Calculated properties

## rhombohedral AgRhTe2 (R-3m, no. 166)
DFT (PBEsol) results
density of states N(E) averaged over approximately E_F ± 0.2 eV: 0.235 states/eV per atom
Fermi-surface average of v_F: 3.459 10⁵ m/s
G_VRH: 13.33 GPa
modulus of elasticity (Hill average): 37.56 GPa
C11: 80.76 GPa
C12: 46.68 GPa

## tetragonal WRu4Al3 (I4/mmm, no. 139)
HSE06 hybrid DFT results
density of states N(E) averaged over approximately E_F ± 0.2 eV: 0.203 states/eV per atom

## tetragonal La2NiGaC (P4/mmm, no. 123)
r2SCAN meta-GGA results
density of states N(E) averaged over approximately E_F ± 0.2 eV: 0.798 states/eV per atom
directionally averaged bare plasma frequency: 3.619 eV
free-carrier plasma energy in the ab plane: 3.188 eV
intraband plasma energy for polarisation parallel to the c axis: 4.355 eV
⟨ρλ⟩ (orientational average): 16.20 10⁻¹⁶ Ω m²
ab-plane ρ × λ: 21.39 10⁻¹⁶ Ω m²

## orthorhombic Zr4CoCu (Cmmm, no. 65)
r2SCAN+rVV10 results
density of states N(E) averaged over approximately E_F ± 0.2 eV: 0.646 states/eV per atom

## rhombohedral Al5P2As2Bi (R3m, no. 160), -1.5% (0001) biaxial strain
optB88-vdW results
density of states N(E) averaged over approximately E_F ± 0.2 eV: 0.093 states/eV per atom
strain energy E_s: 4.792 meV per atom
mean biaxial stress (tension positive): -2.109 GPa

## hexagonal YPd2In (P6_3/mmc, no. 194), at 9 gigapascals
r2SCAN meta-GGA results
density of states N(E) averaged over approximately E_F ± 0.2 eV: 0.540 states/eV per atom

## TaWMoP3 (R3)
HSE06 hybrid DFT results
density of states N(E) averaged over approximately E_F ± 0.2 eV: 0.406 states/eV per atom

## tetragonal MgTaCo2 (P4/mmm, no. 123)
MS-B86bl results
density of states N(E) averaged over approximately E_F ± 0.2 eV: 0.510 states/eV per atom
Fermi-surface average of v_F: 3.750 10⁵ m/s
spin polarisation in the vicinity of the Fermi level: 41.03 %
maximum local spin moment: 0.928 Bohr magnetons

## hexagonal La2Pd2GeAs (P-6m2, no. 187), at 1 gigapascals
rev-vdW-DF2 results
density of states N(E) averaged over approximately E_F ± 0.2 eV: 0.589 states/eV per atom

## tetragonal WMo8 (I4/mmm, no. 139), +3.6% (100) biaxial strain
r2SCAN meta-GGA results
density of states N(E) averaged over approximately E_F ± 0.2 eV: 0.586 states/eV per atom
strain energy E_s: 66.22 meV per atom
mean biaxial stress (tension positive): 17.65 GPa

## tetragonal LuCoIrGe2 (I-4m2, no. 119), -1.5% (001) biaxial strain
DFT (PBEsol) results
density of states N(E) averaged over approximately E_F ± 0.2 eV: 0.406 states/eV per atom
strain energy E_s: 6.207 meV per atom
mean biaxial stress (tension positive): -4.216 GPa

## hexagonal Ti2Se (P6_3/mmc, no. 194)
HISS results
density of states N(E) averaged over approximately E_F ± 0.2 eV: 0.411 states/eV per atom

## infinite-layer SrCuO2 (P4/mmm), +4.5% shear strain between [110] and [001]
r2SCAN meta-GGA results
density of states N(E) averaged over approximately E_F ± 0.2 eV: 0.173 states/eV per atom
Fermi-surface average of v_F: 6.939 10⁵ m/s
strain energy E_s: 4.585 meV per atom
shear stress: 2.486 GPa

## orthorhombic CaMgAgAuGa (C222_1, no. 20)
r2SCAN+SOC results
density of states N(E) averaged over approximately E_F ± 0.2 eV: 0.438 states/eV per atom

## HfTaAg (P4/nmm)
LAK results
density of states N(E) averaged over approximately E_F ± 0.2 eV: 0.851 states/eV per atom

## tetragonal CaTi2Ir2 (I4/mmm, no. 139), at 5 gigapascals
optB88-vdW results
density of states N(E) averaged over approximately E_F ± 0.2 eV: 0.817 states/eV per atom